Simulation summary

crystal	symmetry	system	functional	remark	result
AlI3 on Al/Ir-terminated IrAl(110) with 2.9 preadsorbed PF3 per nm²	-	1.02 nm² surface supercell	RPBE//rev-vdW-DF2	the same calculation in rev-vdW-DF2 missed its lab check on clean surfaces; an adsorbed state may be short-lived	E_ads (negative if bound) -0.74 eV
SiH2Cl2* → SiHCl2* + H* step on RhSi(011) with Si termination, MnP prototype, axes b < a < c, and 8.8 Cl per nm² preadsorbed	-	1.58 nm² surface supercell	RPBE//rev-vdW-DF2	not checked against measurements; the layer rearranges into a higher form than its reference, and a lower one may exist; an adsorbed state may be short-lived	energy of reaction with all species adsorbed separately 1.02 eV
amorphous As2Se3 network	-	reaction Se-Se + H2 → Se-H + H-Se of one molecule with one Se-Se bond, single Se–Se bond (2.37 Å) chosen for a low TS energy, attacked Se with 1 Se and 1 As neighbours, leaving Se with 1 Se and 1 As neighbours at an angle of 86° to the bond	transition-state theory on r2SCAN+rVV10	not checked against measurements; a learned potential made the glass; other bonds change too; may be several orders of magnitude too high; no tunnelling or back reaction	log10(k/s⁻¹) at 25 °C, with the molecule already next to the bond -9.9; reaction rate per bond at 25 °C in equilibrium with a gas reservoir at 1 bar (log10 of the value in s⁻¹) -16.4
amorphous multicomponent oxide with In, Ga and Zn cations in a mole ratio of 4:1:1	-	In atom (neighbours O at 2.04, 2.07, 2.13 and 2.15 Å; nearest metal Zn at 3.14 Å; 2.51 Å from the defect) at an O vacancy with one H 4.2 Å away (charge 0; as H on metal; the missing O was bonded to 1 In and 2 Ga; the metals nearest to the vacant site are In at 1.9 Å, Zn at 2.0 Å, In at 2.4 Å, In at 2.5 Å and Ga at 3.4 Å)	r2SCAN	a learned potential made the glass; the structure isn't a minimum in HSE06; this form is never the stable one in HSE06	l = 0 component of the spin population in the atom's PAW augmentation sphere -0.001 electrons; p spin population ρp inside the atom's PAW sphere 0.000 electrons; spin-up minus spin-down d occupation in the atom's PAW sphere 0.004 electrons
wurtzite beryllium oxide	-	V_O-mediated C_O diffusion, path: the lowest for long-range travel within one plane, charge -2	PBEsol	not checked against measurements	migration energy barrier 4.93 eV
pristine tungsten (110) substrate	-	O atom (in C11H10Co2O5; bonded to C, and to 2 W of the surface) of the adsorbed product of the step CCTBA → CO* + C11H10Co2O5* (CCTBA dissociates at its Co-C bond), adsorbed at a surface density of 0.88 × 10¹⁴ per cm²	RPBE ΔSCF on r2SCAN+rVV10 geometries	its lab check passed, but had no case like this; the product may have lower forms	O 1s BE (vs. EF, one-point calibration to experiment) 531.45 eV
a 3-atom Pd cluster on α-cristobalite SiO2(101) with 4.9 F per nm²	-	unreacted with the surface	rev-vdW-DF2	the same calculation in r2SCAN+rVV10 missed its lab check; the flat form isn't level	E_upright/heaped − E_flat -0.19 eV
Al2SbAs	P-4m2	F on As's site, an ordered alloy	r2SCAN+rVV10 with HSE06 band edges	such peaks were too low in GaN	Eem (radiative e⁻ capture, initial charge +2) 0.44 eV
hydrolysis of the Si–O bond of Si(CH3)(OH)2-OSiH3 (a low-k organosilicate cluster model) in aqueous solution	-	neat H₂O, associative path, 6 added explicit H₂O	ωB97M-V/SMD//B3LYP-D4	this method missed its lab check	maximum Gibbs energy rise from the reactants or any minimum to a later transition state at 25 °C 103.7 kJ mol⁻¹; log10(k_Eyring/s⁻¹) per bond at 25 °C in pure water -5.4
clean hexagonal La2O3(0001)	-	surface O atom (bonded to 4 La; 0.7 Å below the adsorbate-free surface's top heavy atom) beside intact adsorbed aniline, adsorbed at a surface density of 0.83 × 10¹⁴ per cm²	r2SCAN ΔSCF on r2SCAN+rVV10 geometries	its lab check passed, but had no case like this; the substrate's O line converged slowly; a little less sure, as it converged slowly	O 1s relative binding energy (substrate line set to zero) -0.17 eV; final-state contribution to the O 1s core-level shift relative to the substrate peak 0.06 eV
m-zirconia	-	La–vacancy complex (La_Zr–V_O), charge -2, spin 1/2, on the O site with 3 Zr at a mean 2.09 Å, about C1 symmetry, nucleus: Zr with 6 O at 2.05 to 2.35 Å, 3.31 Å from the atom with the most spin	DD-PBE0 on HSE06 geometries	hardly checked against measurements for such a metal; the orbital term is left out, and may be large; the isotropic part lacks core polarization	⁹¹Zr anisotropic hyperfine coupling constant b (A∥ = a + 2b) 2.99 MHz
reaction Mo(N(CH3)2)4* → Mo(CH3NCH2)(N(CH3)2)3* + H* on Si-terminated tetragonal MoSi2(112) precovered with 4.8 I per nm²	-	1.65 nm² surface supercell	RPBE//rev-vdW-DF2	the layer rearranges into a higher form than its reference, and a lower one may exist; any barrier to entering the layer is left out	ETS relative to the gas-phase reactant 1.78 eV